wurtzite GaN (P63mc), Li on Ga's site next to interstitial Li, charge +1, spin 1, about Cs symmetry, nucleus: Ga with 4 N at 1.92 to 1.94 Å, 1.94 Å from the atom with the most spin, mean of 2 alike | HSE | nuclear quadrupole coupling constant (NQCC) of gallium-69 14.3 MHz | EFG asymmetry parameter η 0.42 | N↑ − N↓ in the atom's Voronoi cell -0.007 electrons | N_s↑ − N_s↓ in the atom's PAW sphere -0.006 electrons | N_p↑ − N_p↓ in the atom's PAW sphere -0.012 electrons | d-orbital spin population in the atom's PAW sphere 0.009 electrons